Computed values

transition-state theory on rev-vdW-DF2//r²SCAN+rVV10 predicts that the reaction [C4H10O2Si]H* + MoCl5 → [C4H10O2Si]MoCl4* + HCl at a full inhibitor layer of butyltrihydroxysilane (bound by Si(nBu)(OH)3 + H* → SiC4H11O2* + H2O; 2.8 per nm²) on amorphous SiO2 with 4.1 OH/nm² (A = 1.45 nm², P = 10 Pa) (remark: not checked against measurements; one patch of a glass that a learned potential made; the separated products may be too high; the slab has a lower form; with estimated vibrations) has an Arrhenius activation energy for product desorption into the gas phase at 400 °C of 0.19 eV and a base-10 logarithm of the product desorption rate constant in s⁻¹ at 400 °C of 12.9.